compound	symmetry	system	lab value	functional	remark	surface energy γ [J m-2]
CrCS(100)	Pmn2₁	4.3 Å thick	-	r²SCAN	doubtful: it includes the strain energy of another functional's geometry	0.83
WC-type molybdenum monophosphide(11-20)	-	4.9 Å thick	-	SevenNet-l3i5 (machine-learned potential)	-	1.62
ordered Ga₀.₇₅Al₀.₂₅As₀.₇₅Sb₀.₂₅(11-20)	P3m1	10.3 Å thick	-	PET-OMAD-S (machine-learned potential)	-	0.54
ordered CdS₀.₆Se₀.₄(100)	I-4m2	8.4 Å thick	-	LDA	doubtful: it includes the strain energy of another functional's geometry	0.51
RbPb2AsBr2	P-6m2	(11-20) surface, 4.3 Å film	-	r²SCAN	-	0.22
fcc palladium(111)	-	13.7 Å thick	Pd (fcc, Fm-3m): mean surface energy 2.1 J/m²	optB88-vdW	doubtful: it includes the strain energy of another functional's geometry	1.58
CaSiGe(11-20)	R3m	11.7 Å thick	-	PBEsol	-	0.96
ScZnAlO₄(11-20)	R3m	8.0 Å thick	-	PBE	doubtful: it includes the strain energy of another functional's geometry	1.26
PbGe₅(001)	C2/m	9.8 Å thick	-	PBE+D3	-	0.94
Ta₂NbN₃(10-10)	P-62c	9.0 Å thick	-	PBEsol	-	3.46
tetragonal tungstic oxide(100)	P4/ncc	5.3 Å thick	-	PET-OMAD-S (machine-learned potential)	-	0.88
In₂NP(11-20)	P3m1	3.9 Å thick	-	WC	doubtful: it includes the strain energy of another functional's geometry	0.50
alpha-cristobalite silicon(IV) oxide(100)	-	7.6 Å thick	SiO2 (amorphous): mean surface energy 0.27 J/m² (surface enthalpy)	PBE	-	0.52
geikielite (MgTiO3)	R-3	(0001) surface, 9.4 Å film	-	rigid-ion Morse (force field)	-	2.23
PtPdGe₂(100)	Pmn2₁	7.3 Å thick	-	AM05	doubtful: it includes the strain energy of another functional's geometry	1.44
TlIn(11-20)	R-3m	5.2 Å thick	-	PBE	-	0.34
NbSeBr	F-43m	(001) surface, 10.3 Å film	-	PBE	doubtful: it includes the strain energy of another functional's geometry	0.10
ordered CuIn₀.₅Ga₀.₅O₂(10-10)	P-3m1	10.9 Å thick	-	PBEsol	-	0.61
indium metal(001)	I-43d	7.3 Å thick	In (I4/mmm): mean surface energy 0.63 J/m² (generally measured just below the melting point)	PBEsol	-	0.51
In₆As₅Sb(010)	Cm	13.1 Å thick	-	RPBE+D3	doubtful: it includes the strain energy of another functional's geometry	0.59
RbCuBr₃(010)	Pbcn	12.2 Å thick	-	r²SCAN	not the ground state; doubtful: it includes the strain energy of another functional's geometry	0.10
B2 iron monoaluminide(110)	-	16.3 Å thick	-	PET-OMat-S (machine-learned potential)	-	1.85
Mo₂Re(100)	Fmmm	7.8 Å thick	-	LDA	doubtful: it includes the strain energy of another functional's geometry	3.66
YSc₄N₅(100)	C2/m	13.9 Å thick	-	PBEsol	-	3.07